First-principles data

1. Ti2Co3Pt3 [R-3m]: DFT (r2SCAN) (remark: doubtful) density 13.11 g/cm³, average nearest-neighbor distance ⟨dNN⟩ 2.672 angstrom, lattice parameter along the a axis 5.368 angstrom, unit cell dimension c 13.06 angstrom, mean interatomic distance between platinum and its 12 nearest neighbouring atoms 2.678 angstrom
2. Rb2SrZn2SeS3 [Cm, #8]: DFT (r2SCAN) density 3.809 g/cm³, average nearest-neighbor distance ⟨dNN⟩ 2.638 angstrom, lattice parameter along the a axis 16.00 angstrom, unit cell dimension b 4.111 angstrom, unit cell dimension c 8.010 angstrom, cell angle beta (conventional cell) 110.9 degrees
3. La3Al2Tl2Sn2 [Cm, #8]: DFT (r2SCAN) density 7.213 g/cm³, average nearest-neighbor distance ⟨dNN⟩ 2.899 angstrom, lattice parameter along the a axis 12.24 angstrom, unit cell dimension b 4.623 angstrom, unit cell dimension c 9.240 angstrom, cell angle beta (conventional cell) 100.4 degrees
4. Sr4HfTiO8 [Cmmm]: hybrid DFT (HSE06) density 5.843 g/cm³, average nearest-neighbor distance ⟨dNN⟩ 2.117 angstrom, lattice parameter along the a axis 5.626 angstrom, unit cell dimension b 12.66 angstrom, unit cell dimension c 5.624 angstrom, mean interatomic distance between titanium and its 6 nearest neighbouring atoms 1.956 angstrom
5. Fe10CoNi [P-1, #2]: DFT (r2SCAN) density 8.080 g/cm³, average nearest-neighbor distance ⟨dNN⟩ 2.455 angstrom, lattice parameter along the a axis 4.740 angstrom, unit cell dimension b 5.694 angstrom, unit cell dimension c 6.211 angstrom, mean interatomic distance between cobalt and its 8 nearest neighbouring atoms 2.453 angstrom
6. BeZn2Hg2Te5 [Pm, #6]: DFT (r2SCAN) density 6.521 g/cm³, average nearest-neighbor distance ⟨dNN⟩ 2.626 angstrom, lattice parameter along the a axis 7.611 angstrom, unit cell dimension b 4.388 angstrom, unit cell dimension c 18.17 angstrom, cell angle beta (conventional cell) 98.28 degrees
7. ordered HgSe0.25S0.25Te0.5 [C2, #5]: DFT (r2SCAN) density 7.693 g/cm³, average nearest-neighbor distance ⟨dNN⟩ 2.667 angstrom, mean interatomic distance between selenium and its 4 nearest neighbouring atoms 2.695 angstrom, mean interatomic distance between sulfur and its 4 nearest neighbouring atoms 2.595 angstrom
8. Ti8NiIrCo2 [I4/mmm, #139]: DFT (PBEsol) density 7.360 g/cm³, average nearest-neighbor distance ⟨dNN⟩ 2.590 angstrom, lattice parameter along the a axis 4.210 angstrom, unit cell dimension c 19.14 angstrom, mean interatomic distance between iridium and its 8 nearest neighbouring atoms 2.620 angstrom, mean interatomic distance between nickel and its 8 nearest neighbouring atoms 2.620 angstrom
9. Ti4Cu3PtAl8 [I4/mmm, #139]: DFT (r2SCAN) density 5.616 g/cm³, average nearest-neighbor distance ⟨dNN⟩ 2.632 angstrom, lattice parameter along the a axis 5.743 angstrom, unit cell dimension c 14.22 angstrom, mean interatomic distance between copper and its 12 nearest neighbouring atoms 2.675 angstrom, mean interatomic distance between platinum and its 12 nearest neighbouring atoms 2.692 angstrom
10. ordered Hf0.5Ti0.5Ni4 [P4/m, #83]: DFT (r2SCAN) density 9.802 g/cm³, average nearest-neighbor distance ⟨dNN⟩ 2.452 angstrom, lattice parameter along the a axis 5.717 angstrom, unit cell dimension c 3.607 angstrom, mean interatomic distance between titanium and its 12 nearest neighbouring atoms 2.545 angstrom, mean interatomic distance between hafnium and its 12 nearest neighbouring atoms 2.610 angstrom
11. ordered CsK0.5Rb0.5Se3 [Cm, #8]: hybrid DFT (HSE06) density 3.908 g/cm³, average nearest-neighbor distance ⟨dNN⟩ 2.822 angstrom, lattice parameter along the a axis 10.93 angstrom, unit cell dimension b 8.130 angstrom, unit cell dimension c 8.265 angstrom, cell angle beta (conventional cell) 90.21 degrees
12. W5Ta2Mo2 [Immm]: DFT (r2SCAN) density 16.68 g/cm³, average nearest-neighbor distance ⟨dNN⟩ 2.741 angstrom, lattice parameter along the a axis 3.189 angstrom, unit cell dimension b 9.582 angstrom, unit cell dimension c 9.597 angstrom, mean interatomic distance between molybdenum and its 8 nearest neighbouring atoms 2.754 angstrom